With DFT-r2SCAN, we obtain for Ti9Al3CN2 (P-3m1, no. 164) a formation energy of -0.93 eV/atom.
Calculations on AlGaGe2O7 (Cc, no. 9) with SevenNet-l3i5 (machine-learned potential) yield a formation energy of -1.99 eV/atom.
With DFT-r2SCAN, we obtain for AgCrSnSe4 (Imma, no. 74) a formation energy of -0.54 eV/atom.
With DFT-HSE06, we obtain for AgZnPS2O2 (C2, no. 5) a formation energy of -1.12 eV/atom.
Calculations on Sr2NbN3 (C2/c, no. 15) with rev-vdW-DF2 (remark: doubtful: it includes the strain energy of another functional's geometry) yield a formation energy of -1.19 eV/atom.
Calculations on SnHfSi2O7 (C2, no. 5) with rSCAN (remark: doubtful: it includes the strain energy of another functional's geometry) yield a formation energy of -2.95 eV/atom.
With vdW-DF3-opt2, we obtain for ZnPbF6 (R-3, no. 148) (remark: doubtful: it includes the strain energy of another functional's geometry) a formation energy of -2.12 eV/atom.
With DFT-PBEsol, we obtain for Pd5NiGeSi2 (Amm2) a formation energy of -0.65 eV/atom.